First-principles data

[transition-state theory on optB88-vdW//r²SCAN+rVV10] a-SiO2 with an OH site density of 4.1 sites/nm², reaction Mo(cht)(CO)3 → Mo(cht)(CO)2* + CO (Mo(cht)(CO)3 = tricarbonyl(cycloheptatriene)molybdenum) at a full inhibitor layer of bis(dimethylamino)dimethylsilane (bound by SiMe2(NMe2)2 + H* → SiC4H12N* + C2H7N; 2.1 per nm²), 10 Pa gas pressure, 1.45 nm² cell (remark: not checked against measurements; an unconfirmed saddle; one patch of a glass that a learned potential made; other bonds change too; the slab has a lower form; with estimated vibrations): log10 of the rate constant of the reaction from the adsorbed state in s⁻¹ (250 °C) = -9.1
[rev-vdW-DF2] Cu(111) with adsorbed cyclo-C(O)CCHCHCHCHCHCH (remark: this method missed its lab check): formation energy (against H2O(g), CH4(g) and H2(g)) = 10.74 eV
[ωB97X-D3(BJ)] gaseous RuClBr⁺, quartet, cation of: bromochlororuthenium: Hirshfeld charge on the Ru atom = 0.79 e, Hirshfeld charge on the Cl atom = 0.06 e, Hirshfeld charge on the Br atom = 0.15 e, Hirshfeld spin population on the Ru atom = 2.44, Hirshfeld spin population on the Cl atom = 0.28, Hirshfeld spin population on the Br atom = 0.28
[optB88-vdW//rev-vdW-DF2] CH3C(C)CH2(ads) → CH3C(C)CH(ads) + H(ads) on the Ni(111) surface (remark: the same calculation in rev-vdW-DF2 missed its lab check): activation barrier from the adsorbed reactant = 0.56 eV
[scalar-relativistic r²SCAN] single gas-phase pair of neutral Ru and Ag atoms, lowest state found, φ defined by V(r) = (Z_1Z_2e²/4πε_0r)φ(r) (remark: not checked against measurements): screening function (0.35 Å apart) = 0.0968, screening function (0.4 Å apart) = 0.0758, screening function (0.45 Å apart) = 0.0608, screening function (0.5 Å apart) = 0.0498, screening function (0.6 Å apart) = 0.0342, screening function (0.7 Å apart) = 0.0231
[rev-vdW-DF2//r²SCAN+rVV10] reconstructed hydroxylated hexagonal La2O3(0001) with OH groups after adsorption of 5.0 HCl/nm², reaction HCl(g) → HCl(surface, split or whole), 1.20 nm² surface cell (remark: not checked against measurements; a rebuilt layer, which a real surface needn't reach): mean reaction energy (from zero up to this coverage) = -1.75 eV, mean reaction energy (from 3.3 per nm² up to this coverage) = -1.31 eV
[RPBE//rev-vdW-DF2] NH3 adsorbed on Ru(0001) precovered with 1.3 (Cp) per nm², 1.59 nm² cell (remark: the same calculation in rev-vdW-DF2 missed its lab check on clean surfaces; the clean surface's cell may differ in width): change in adsorption energy from the clean surface (positive if weaker) = 0.18 eV
[PBE0-D3(BJ)/SMD//B3LYP-D4] aqueous conversion of SiF2(NH2)(NHSiH3) and H3PO4 into SiH3(NH2) and SiF2(NH2)(OP(O)(OH)2), solutes in molecular (undissociated) form, 1 M in pure water, implicit solvation only (remark: checked against only a few measurements): Gibbs energy of reaction at 25 °C = -17.1 kJ/mol
[ωB97M-V//ωB97X-D3(BJ)] gas-phase dissociation GeCl3(OEt) → GeCl2(OEt) + Cl (remark: not checked against measurements): bond dissociation energy at 0 K = 3.88 eV
[r²SCAN+rVV10] (001)-(2×1) surface of Si with a Ge surface layer one atom thick, clean away from the reaction site, reaction SiHCl* → SiH* + Cl* (decomposition of an adsorbed fragment; the group's Cl moves to a surface Ge atom that is three or more bonds from its site) bridging neighbouring atoms of two dimers in one row (Ge and Ge), 2.36 nm² surface cell: Cl-Ge distance at the transition state (a bond that the reaction forms) = 2.31 Å, Si-Cl distance at the transition state (a bond that the reaction breaks) = 3.16 Å, lower bound on the transition state's imaginary frequency = 75 cm-1
[r²SCAN+rVV10] monoclinic Hf0.5Zr0.5O2, space group P21/c, with Sn substituted on 6.25% of the cation sublattice, in-plane lattice fixed to the polar phase's (001) plane at +2% biaxial strain, most stable orientation of this phase, one Hf15Zr15Sn2O64 special quasirandom structure: mean Born effective charge of Sn = 4.55 e, mean Born effective charge of Hf = 5.17 e, mean Born effective charge of Zr = 5.25 e, mean Born effective charge of O = -2.58 e
[rev-vdW-DF2//r²SCAN+rVV10] H-capped silicon (100)-(2×1) surface, one H on each atom of the dimers, reaction Si-H* + Si3H8 → Si-SiH3* + SiH3(SiH3), 1.18 nm² supercell (remark: not checked against measurements): reaction energy (from the separated reactants to the adsorbed products) = -0.46 eV, reaction energy (from the separated reactants to the separated products) = -0.26 eV, desorption energy of the gaseous product = 0.20 eV